First-principles data

compound & space group & system & measured & functional & remark & result \\
\hline
monoclinic ZnPdNiLa$_2$ & Cm, No. 8 & - & - & optB88-vdW & - & D(E) averaged from about 0.4 eV below to about 0.4 eV above E$_F$ 0.836 states/eV per atom \\
hexagonal SnCuBa & P6$_3$/mmc, No. 194 & - & - & r²SCAN+rVV10 & - & D(E) averaged from about 0.4 eV below to about 0.4 eV above E$_F$ 0.670 states/eV per atom \\
HfSb3 & Cmcm & - & - & SCAN & - & D(E) averaged from about 0.4 eV below to about 0.4 eV above E$_F$ 0.387 states/eV per atom \\
cubic Al$_7$Ag & Fm-3m, No. 225 & - & - & GGA-PBEsol & - & D(E) averaged from about 0.4 eV below to about 0.4 eV above E$_F$ 0.365 states/eV per atom \\
orthorhombic ordered Zr$_{0.125}$Ti$_{0.875}$N & Cmmm, No. 65 & O$_\text{N}$ (site 1 of 3), 1 out of 16 & - & GGA-PBEsol & - & D(E) averaged from about 0.4 eV below to about 0.4 eV above E$_F$ 0.408 states/eV per atom \\
TiPd2Au4 & C2/m & - & - & HSE06 & - & D(E) averaged from about 0.4 eV below to about 0.4 eV above E$_F$ 0.371 states/eV per atom \\
cubic La$_3$Te$_4$ & I-43d, No. 220 & S$_\text{Te}$, 1 out of 16 & - & HSE06 & - & D(E) averaged from about 0.4 eV below to about 0.4 eV above E$_F$ 0.608 states/eV per atom \\
trigonal Ga$_2$ZnPt$_2$ & P-3m1, No. 164 & - & - & HSE06 & - & D(E) averaged from about 0.4 eV below to about 0.4 eV above E$_F$ 0.255 states/eV per atom; arithmetic mean of the Voigt and Reuss shear moduli 51.96 GPa; E$_{VRH}$ 139.7 GPa; second-order elastic constant C$_{11}$ 207.8 GPa; second-order elastic constant C$_{12}$ 101.3 GPa; second-order elastic constant C$_{13}$ 118.1 GPa \\
tetragonal Sn$_2$InCu & P4/mmm, No. 123 & Sn$_\text{Cu}$[0], periodic cell with 32 atoms & - & HSE06 & - & D(E) averaged from about 0.4 eV below to about 0.4 eV above E$_F$ 0.393 states/eV per atom \\
Ca3Cu7Zn2 & R-3m & - & - & GGA-PBEsol & - & D(E) averaged from about 0.4 eV below to about 0.4 eV above E$_F$ 0.464 states/eV per atom; arithmetic mean of the Voigt and Reuss shear moduli 29.61 GPa; E$_{VRH}$ 79.42 GPa; second-order elastic constant C$_{11}$ 114.8 GPa; second-order elastic constant C$_{12}$ 66.51 GPa; second-order elastic constant C$_{13}$ 61.43 GPa \\
Al9MoTiW & Fmm2 & point defect V(Al)^0 (next to 8 Al, 2 Mo and 2 Ti), 36-atom supercell & - & OFR2 & - & D(E) averaged from about 0.4 eV below to about 0.4 eV above E$_F$ 0.275 states/eV per atom \\
cubic Ru$_4$Ca$_3$Ge$_4$ & I-43m, No. 217 & Ge$_\text{Ca}$[0], periodic cell with 44 atoms & - & r²SCAN & - & D(E) averaged from about 0.4 eV below to about 0.4 eV above E$_F$ 0.499 states/eV per atom \\
orthorhombic Fe$_3$Tl$_2$S$_4$ & Ibam, No. 72 & Zn$_\text{Tl}$, with 12.5% zinc & - & LDA & - & D(E) averaged from about 0.4 eV below to about 0.4 eV above E$_F$ 0.729 states/eV per atom \\
orthorhombic Au$_8$ScHf$_5$ & Amm2, No. 38 & - & - & GGA-PBEsol & doubtful: the average over energy may be far from the value at the Fermi level itself, and can even change the other way & D(E) averaged from about 0.4 eV below to about 0.4 eV above E$_F$ 0.624 states/eV per atom \\
Au8Ag3Ga2 & Cmmm & - & - & HSE06 & - & D(E) averaged from about 0.4 eV below to about 0.4 eV above E$_F$ 0.265 states/eV per atom \\
trigonal NbZr$_4$HfN$_6$ & P3m1, No. 156 & V$_\text{Zr}$[0] (site 2 of 4), periodic cell with 36 atoms & - & rMS-RPBEl & - & D(E) averaged from about 0.4 eV below to about 0.4 eV above E$_F$ 0.299 states/eV per atom \\
full-Heusler SnCo$_2$Mn & - & - & ordered moment 3.6 μB (L2_1, for Mn) & LDA & - & D(E) averaged from about 0.4 eV below to about 0.4 eV above E$_F$ 0.524 states/eV per atom; spin polarization P close to the Fermi level 27.53 %; largest atomic spin magnetic moment 3.029 Bohr magnetons \\
L12 Cu$_3$Pd & Pm-3m, No. 221 & - & - & PBEsol+SOC & - & D(E) averaged from about 0.4 eV below to about 0.4 eV above E$_F$ 0.398 states/eV per atom \\
Y3MnAu5 & R-3 & - & - & optPBE-vdW & - & D(E) averaged from about 0.4 eV below to about 0.4 eV above E$_F$ 0.632 states/eV per atom; spin polarization P close to the Fermi level -11.35 %; largest atomic spin magnetic moment 3.797 Bohr magnetons \\
tetragonal ZnRh$_2$Mg$_2$ & P4/mbm, No. 127 & Mg$_\text{Zn}$[0], periodic cell with 40 atoms & - & r²SCAN & - & D(E) averaged from about 0.4 eV below to about 0.4 eV above E$_F$ 0.501 states/eV per atom \\
hexagonal ordered Sc$_{1.5}$Al$_{0.5}$N & P6$_3$/mmc, No. 194 & V$_\text{Al}$[0], periodic cell with 48 atoms & - & r²SCAN & - & D(E) averaged from about 0.4 eV below to about 0.4 eV above E$_F$ 0.340 states/eV per atom \\
ZnTi$_2$N MAX phase & - & - & - & HSE06 & - & D(E) averaged from about 0.4 eV below to about 0.4 eV above E$_F$ 0.349 states/eV per atom \\
monoclinic In$_3$Au$_6$Sb$_2$ & P2$_1$/c, No. 14 & - & - & TM & - & D(E) averaged from about 0.4 eV below to about 0.4 eV above E$_F$ 0.335 states/eV per atom \\
trigonal Zr$_2$Y$_3$N$_4$ & P-3m1, No. 164 & V$_\text{Y}$[0] (6-fold site), periodic cell with 36 atoms & - & r²SCAN & - & D(E) averaged from about 0.4 eV below to about 0.4 eV above E$_F$ 0.442 states/eV per atom \\